Ti6Ga2O (titanium gallium oxide) in Fm-3m, (111) facet by r2SCAN meta-GGA → surface formation energy 1.90 J m-2
MgAl2SiN4 in I-42m by r2SCAN+rVV10 → magnetic moment per atom 0.00 μB/atom
Rb2Ca6Si4O15 in P2/c by r2SCAN meta-GGA → magnetic moment per atom 0.00 μB/atom
Ag2HgSiSe4 in I-42m by r2SCAN meta-GGA → ρ 6.11 g/cm^3, energy relative to the most stable decomposition products 15 meV per atom, cohesive energy per atom 2.94 eV per atom
Y8Sc23VO48 in P2 by r2SCAN meta-GGA (remark: the magnetic order is undecided) → magnetic moment per atom 0.03 μB/atom
Ge4SbTe5 in Immm by r2SCAN+rVV10 → magnetic moment per atom 0.00 μB/atom
Be2Ge2AsP3 in C2 by HSE06 hybrid DFT → calculated band-gap energy 1.46 eV
BaCa(O2)2 in P-1 by TASK → calculated E_g^dir − E_g (TASK) 0.00 eV
Sc-Pd-Ag compound Sc31PdAg32 in Im-3m by DFT (PBEsol) → magnetic moment per atom 0.00 μB/atom
Ca-Pd-Cu compound Ca2Pd3Cu in R-3m, (11-23) facet by r2SCAN+rVV10 → work function Φ 3.49 eV
KLaSiS4 in P21 by r2SCAN meta-GGA → volume 26.3 Å^3/atom
Bi(N3)3 in P-1 by DD-RSH-CAM with spin-orbit coupling → calculated DD-RSH-CAM direct–fundamental gap difference E_g,dir − E_g 0.04 eV
Au2SiTeS2 in Fmmm, (001) surface by the study of adsorption in HSE06+D4 (starting from r2SCAN+rVV10's structures) → CO adsorption energy (HSE06+D4) -0.16 eV
Sn3S4 (tin sulfide) in R-3m by r2SCAN+rVV10 → bulk modulus B_0 42 GPa
Ga15Sn8NbO32 (gallium tin niobium oxide) in P1, (010) facet by r2SCAN meta-GGA → surface formation energy 0.60 J m-2
AgAl3As2Te2 in C2 by HSE06 hybrid DFT → calculated lowest direct bandgap 1.82 eV
AgHg2GaS4 (silver mercury gallium sulfide) in I-42m, Cl in an interstitial position (Cl_i) by the study of a defect (r2SCAN, against HSE06's band edges) → defect formation energy (DFE) with E_F at the center of the band gap, under defect-favoring growth conditions 1.22 eV, interstitial formation energy at mid-gap (elemental reference) 0.02 eV
sodalite-type Ca4Al6O13, ion: Mn2+, site: Al by r2SCAN+U, scaled to measurement → r2SCAN+U-derived photon energy of Mn(II) emission 2.318 eV
1T-TiSeS in P3m1 by r2SCAN+rVV10 → magnetic moment per atom 0.00 μB/atom
Ta6CN2 in P-31m, (11-21) surface by r2SCAN meta-GGA → work function Φ 4.30 eV
CsYZnTe3 (cesium yttrium zinc telluride) in Cmcm, (010) facet by RPBE (remark: relaxed again to a volume 9% larger than its try's) → RPBE-calculated hydrogen adsorption energy ΔE_H* 1.61 eV
Ti3SnO7 (titanium tin oxide) in P2_1 by r2SCAN meta-GGA → volume 12.1 Å^3/atom
anticotunnite Li2O, O-site N (N_O) by the study of a defect (r2SCAN, against HSE06's band edges) → defect formation energy (DFE) with E_F at the center of the band gap, under defect-favoring growth conditions 0.34 eV
Mg8Pd40Sb7P in I4/mmm by r2SCAN meta-GGA → rigidity modulus 52 GPa, Young's modulus E 140 GPa